Calculated properties

formula & symmetry & case & functional & remark & result \\
\hline
molybdenum diselenide & - & vanadium replacing Mo in a sheet, 14.3% V-doped & SCAN & - & net magnetic moment of the simulation cell (spin only) 1 μ_B; maximum atom-resolved spin moment 0.637 μ_B \\
BN & - & Si substituting for N in a sheet, 1 in 16 & DFT-PBE & - & net magnetic moment of the simulation cell (spin only) 1 μ_B; maximum atom-resolved spin moment 0.260 μ_B \\
BeCo2O3 & Imm2 & neutral point defect V_O (next to 1 Be), 30-atom simulation cell & DFT-PBE & - & net magnetic moment of the simulation cell (spin only) 0.000 μ_B; maximum atom-resolved spin moment 2.245 μ_B \\
aluminum oxychloride & Pmmn & point defect F_O, sublattice concentration 1/8 & r2SCAN+D3(BJ) & - & net magnetic moment of the simulation cell (spin only) 1 μ_B; maximum atom-resolved spin moment 0.124 μ_B \\
InAl3As4 & R3m & point defect Sn_As (site 4 of 4), 25% Sn-doped & DFT-PBE & doubtful & net magnetic moment of the simulation cell (spin only) 0.304 μ_B; maximum atom-resolved spin moment 0.110 μ_B \\
WMoS3Se & - & point defect Sc_Mo in a sheet, 25% Sc-doped & WC & doubtful: the moment doesn't fit the electron count, so bands are partly filled on this k-mesh & net magnetic moment of the simulation cell (spin only) 0.545 μ_B; maximum atom-resolved spin moment 0.074 μ_B \\
WMoS2Te2 & P-6m2 & point defect P_S, sublattice concentration 1/8 & HSE03 & doubtful & net magnetic moment of the simulation cell (spin only) 0.500 μ_B; maximum atom-resolved spin moment 0.051 μ_B \\
YScSiO5 & C2 & neutral point defect Y_i, 32-atom simulation cell & DFT (r2SCAN) & - & net magnetic moment of the simulation cell (spin only) 1 μ_B; maximum atom-resolved spin moment 0.381 μ_B \\
Ga5Al3N8 & P3m1 & neutral point defect V_Ga (site 5 of 5), 48-atom simulation cell & DFT (r2SCAN) & - & net magnetic moment of the simulation cell (spin only) 3 μ_B; maximum atom-resolved spin moment 0.581 μ_B \\
zinc-blende GaP & F-43m & neutral Ga vacancy, 32-atom cell & MS2 & doubtful: the moment doesn't fit the electron count, so bands are partly filled on this k-mesh & net magnetic moment of the simulation cell (spin only) 1.889 μ_B; maximum atom-resolved spin moment 0.153 μ_B \\
Li2TaNbO6 & R-3 & W substituting for Ta, 1 in 4 & optB88-vdW & doubtful & net magnetic moment of the simulation cell (spin only) 0.218 μ_B; maximum atom-resolved spin moment 0.055 μ_B \\
SiGe & P3m1 & Sb substituting for Si (site 2 of 6), 1 in 18 & DFT (LDA) & doubtful & net magnetic moment of the simulation cell (spin only) 0.000 μ_B; maximum atom-resolved spin moment 0.000 μ_B \\
GaS & - & neutral Ga vacancy in a sheet, 36-atom cell & DFT-PBE & - & net magnetic moment of the simulation cell (spin only) 1 μ_B; maximum atom-resolved spin moment 0.141 μ_B \\
InSb & P3m1 & neutral In-on-Sb antisite, 36-atom cell & B3LYP & doubtful & net magnetic moment of the simulation cell (spin only) 0.000 μ_B \\
Al2SeS & P-6m2 & neutral point defect Al_Se, 32-atom simulation cell & PBE+D3(BJ) & doubtful: the moment doesn't fit the electron count, so bands are partly filled on this k-mesh & net magnetic moment of the simulation cell (spin only) 0.789 μ_B; maximum atom-resolved spin moment 0.037 μ_B \\
SiGeO4 & Cmmm & neutral point defect V_Ge, -2.25% biaxial strain in the (001) plane ({001} in the parent tetragonal cell), 24-atom supercell & rSCAN & doubtful & net magnetic moment of the simulation cell (spin only) 3.982 μ_B; maximum atom-resolved spin moment 0.462 μ_B \\